## AlN (P63mc), cleavage through a sheet of C on N sites in the (10-10) plane, wurtzite structure, 1.62 C per nm² or 1 per 4 primitive cells of the plane, neutral cell, cut between atomic planes 1.79 Å apart, with Al and N outermost on both sides
r²SCAN+rVV10 on r²SCAN geometries results
remark: not checked against measurements; may depend on the slab's thickness
E_seg per C atom (bulk → relaxed cleavage surface, negative values weaken cohesion): -0.82 eV
relaxed (W_sep − W_sep,pure)/W_sep,pure: -4.0 %
energy per unit cross-sectional area to cleave into two relaxed surfaces: 5.03 J/m²